First-principles data

HISS predicts that zinc at the aluminum position (6-fold site) in a sheet of Al$_2$S$_3$ (1 of 8 replaced) (remark: doubtful) has a work function of 7.32 eV.
optB86b-vdW predicts that Na substituting for Ta in A15 Ta3Au in Pm-3n (1 in 24) has a density of states within about 0.4 eV of the Fermi level of 0.990 states/eV per atom.
HSE predicts that rhenium at the silver position in tetragonal AgInSe$_2$ (1 of 10 replaced) (remark: doubtful: the k-mesh, or the interpolation on it, may be too coarse) has a net spin moment of the cell of 0.000 μB and a largest spin moment on one atom of 0.000 μB.
GGA-PBEsol predicts that the (100) surface of NbMoN in P4/nmm (6.1 Å film) has a surface energy of 3.26 J/m2.
GGA-PBEsol predicts that the (100) facet of Co$_2$Pt in No. 62 (5.1 Å slab) has a surface energy of 2.57 J/m2.
r²SCAN gives Ca6NiSb2 in P-62m a lattice constant a of 8.300 Å and a lattice constant c of 4.468 Å.
r²SCAN predicts that a neutral Hf-on-Ru antisite in HfRuNiSi2 in I-4m2 (25-atom cell) has a mean outward shift of the defect site's first shell of neighbours of 0.189 Å and a largest shift of a host atom of 0.201 Å.
BEEF-vdW gives a neutral vacancy on the boron sublattice (site 2 of 2) in Rh$_6$B$_2$Sn$_3$Bi$_2$ in No. 189 (26-atom supercell, elemental reference states) (remark: doubtful: it includes the strain energy of another functional's geometry) a formation energy of 1.21 eV.
r²SCAN gives phosphorus at the nitrogen position (site 1 of 2) in Ti$_8$N$_3$O in No. 12 (1 of 9 replaced) a substitution energy of 3.07 eV.
r²SCAN gives tantalum at the gold position (next to 10 Au and 2 Sn) in Au$_5$Sn in No. 155 (1 of 20 replaced) a density of states within about 0.4 eV of the Fermi level of 0.334 states/eV per atom.
HSEsol predicts that the (010) facet of LaHS$_2$ in No. 11 (13.2 Å slab) has a computed smallest direct gap of 3.661 eV.
mTASK predicts that a neutral lithium interstitial defect in AgS$_2$ in No. 13 (24-atom supercell) has a computed widest gap near the Fermi level of 1.649 eV and a computed gap between filled and empty levels of 0.000 eV.
GGA-PBEsol gives a neutral vacancy on the iodine sublattice (site 3 of 4) in Cs$_2$HgI$_4$ in No. 4 (28-atom supercell) a mean outward shift of the defect site's first shell of neighbours of 1.407 Å and a largest shift of a host atom of 1.411 Å.
AM05 predicts that a neutral vacancy on the nickel sublattice (site 3 of 4) in Ca$_3$Ni$_8$In in No. 160 (36-atom supercell, elemental reference states) (remark: doubtful: it includes the strain energy of another functional's geometry) has a formation energy of 1.44 eV.
HSE gives a neutral vacancy on the antimony sublattice (site 1 of 7) in InGa$_7$PSb$_7$ in No. 8 (32-atom supercell, elemental reference states) (remark: doubtful: it includes the strain energy of another functional's geometry) a formation energy of 2.82 eV.
PET-OMat-S (machine-learned potential) gives a neutral vacancy on the nickel sublattice (site 2 of 3) in Fe$_4$PtNi$_3$ in No. 123 (32-atom supercell, elemental reference states) a formation energy of 1.68 eV.
HSE predicts that the (100) facet of KCuFCl$_2$ in No. 140 (13.9 Å slab) (remark: doubtful: it includes the strain energy of another functional's geometry) has a surface energy of 0.14 J/m2.
DFT-LDA predicts that the (100) surface of Sc2ZrIn in I4/mmm (13.1 Å film) has a computed band gap of 0.00 eV.
GGA-PBEsol gives a neutral vacancy on the nitrogen sublattice in Zr$_3$N$_2$ in No. 71 (35-atom supercell, Zr-rich conditions) a formation energy of 0.21 eV.
r2SCANh predicts that silicon at the nitrogen position (site 3 of 7) in Sc$_3$In$_2$Ga$_2$N$_7$ in No. 160 (4.76% Si-doped) (remark: doubtful: the run may have ended in a false, metastable or unconverged electronic or spin state) has a computed widest gap near the Fermi level of 0.265 eV and a computed gap between filled and empty levels of 0.000 eV.
HSE12+SOC gives barite (BaSO$_4$) a computed band gap of 8.61 eV.
r2SCAN+D3(BJ) gives a neutral vacancy on the selenium sublattice (site 7 of 7) in Ga$_4$Al$_4$TeSe$_7$ in No. 156 (48-atom supercell, elemental reference states) a formation energy of 3.43 eV.
WC predicts that SrMg$_6$AlIn in No. 99 has a density of states within about 0.4 eV of the Fermi level of 0.414 states/eV per atom and an energy of mixing from SrMg6Al2 and SrMg6In2 in the P4/mmm structure of -0.961 meV/atom.
HSE predicts that In substituting for Ti in Ti2GaN in P63/mmc (6.25% In) has a density of states within about 0.4 eV of the Fermi level of 0.323 states/eV per atom.